| crystal | symmetry | system | method | result |
|---|---|---|---|---|
| CuAl2 | I4/mcm | Ti-C pair (Ti on Al's site and interstitial C), θ phase structure, 96-site supercell, 4.03 Å apart, sharing no host neighbours, C beside 4 Al | r2SCAN | change in total relaxation volume on association of the two defects 0.6 Å^3; maximum host-atom displacement 0.20 Å; partial charge on titanium from Bader analysis 1.11 e; nearest Ti–Cu separation 2.59 Å; off-center displacement of Ti 0.15 Å; partial charge on carbon from Bader analysis -2.63 e |
| Cu | Fm-3m | Zr-H pair (Zr on Cu's site and interstitial H), 108-site supercell, 4.07 Å apart, sharing 1 host neighbour, H beside 6 Cu | r2SCAN | change in total relaxation volume on association of the two defects 0.3 Å^3; maximum host-atom displacement 0.12 Å; partial charge on zirconium from Bader analysis 1.50 e; nearest Zr–Cu separation 2.62 Å; off-center displacement of Zr 0.02 Å; partial charge on hydrogen from Bader analysis -0.29 e |
| ruthenium | P63/mmc, No. 194 | Al-Al pair (Al on Ru's site), 96-site supercell, pair separation 4.36 Å, lattice-site separation 4.27 Å, 3 common host neighbors | r2SCAN | change in total relaxation volume on association of the two defects 0.1 Å^3; maximum host-atom displacement 0.03 Å; partial charge on aluminum from Bader analysis 1.99 e; nearest Al–Ru separation 2.64 Å; off-center displacement of Al 0.05 Å |
| aluminum | Fm-3m, No. 225 | F-F pair (F off-centre on a vacant Al site), 108-site supercell, 2.28 Å apart, on lattice sites 4.88 Å apart, sharing 2 host neighbours, each F beside 3 Al | r2SCAN | change in total relaxation volume on association of the two defects 0.0 Å^3; maximum host-atom displacement 0.20 Å; partial charge on fluorine from Bader analysis -1.02 e; nearest F–Al separation 1.94 Å; off-center displacement of F 1.53 Å |
| nickel monoaluminide | Pm-3m, No. 221 | C-C pair (C off-centre on a vacant Ni site), CsCl-type host, 108-site simulation cell, actual pair spacing 3.62 Å vs 4.96 Å between lattice sites, 1 host atom adjacent to both, each C neighboring 1 Ni and 4 Al | r2SCAN | change in total relaxation volume on association of the two defects 0.8 Å^3; maximum host-atom displacement 0.25 Å; partial charge on carbon from Bader analysis -2.43 e; nearest C–Ni separation 1.93 Å; off-center displacement of C 1.19 Å |